First-principles data

rev-vdW-DF2 gives H loss from adsorbed H2O to give OH* and H* on Mo(110) after preadsorption of 2.3 C5H5 per nm² (1.75 nm² surface supercell) a d_TS(O-H), breaking bond of 1.23 angstrom, an imaginary frequency of the transition state (magnitude, rigid slab) of 1222 cm⁻¹, a net adsorbate charge at the transition state from Bader analysis of -0.43 e and a ZPE(TS) − ZPE(reactant state) of -0.18 eV.
rev-vdW-DF2 gives acac* + CH3OH* → Hacac* + CH3O* on Ir(111) (Hacac: acetylacetone (enol), acac: acetylacetonate) a d_TS(O-H), breaking bond of 1.30 angstrom, an O···H distance in the TS geometry (bond making) of 1.16 angstrom, an imaginary frequency of the transition state (magnitude, rigid slab) of 517 cm⁻¹, a net adsorbate charge at the transition state from Bader analysis of -0.69 e and a ZPE(TS) − ZPE(reactant state) of -0.10 eV.
rev-vdW-DF2 gives *H2O → *OH + *H over Rh(211) a d_TS(O-H), breaking bond of 1.38 angstrom, an imaginary frequency of the transition state (magnitude, rigid slab) of 1270 cm⁻¹, a net adsorbate charge at the transition state from Bader analysis of -0.27 e and a ZPE(TS) − ZPE(reactant state) of -0.23 eV.
rev-vdW-DF2 gives the elementary step H2O* + F* → HF* + OH* on Cu(111) a d_TS(O-H), breaking bond of 2.16 angstrom, a H···F distance in the TS geometry (bond making) of 0.94 angstrom, an imaginary frequency of the transition state (magnitude, rigid slab) of 290 cm⁻¹, a net adsorbate charge at the transition state from Bader analysis of -0.64 e and a ZPE(TS) − ZPE(reactant state) of -0.05 eV.